Simulation summary

[r2SCAN] Hf3Cu4Si2 (space group P-62m), neutral Si vacancy, 27-atom cell: mean outward relaxation of the nearest neighbours around the defect = 0.040 Å, maximum host-atom displacement Δr_max = 0.043 Å
[HSE06] Pb4Se3Te (space group P4/mmm), (110) surface, 6.2 Å film: IP = 4.68 eV
[HSE06] tetragonal Co5GeSi4 (101) (space group P4/m), 9.7 Å film (remark: doubtful: it includes the strain energy of another functional's geometry): specific surface energy = 1.45 J/m²
[r2SCAN] tetragonal AgCu2Al4 (space group I4mm): N(E) within ~0.4 eV of EF = 0.332 states/eV per atom
[BEEF-vdW] hexagonal HfTiGe (10-10) (space group P-62m), 12.1 Å film: N(E) within ~0.2 eV of EF = 0.964 states/eV per atom
[PBEsol] orthorhombic CdNiF4 (space group Cmmm): V/N = 13.0 A^3/atom
[HISS] orthorhombic Ti3TaW4 (100) (space group Cmm2), 4.7 Å film: work function = 3.59 eV
[PBEsol] hexagonal Y3Sc2Sb3 (space group P6_3/mcm): ΔHf = -1.01 eV per atom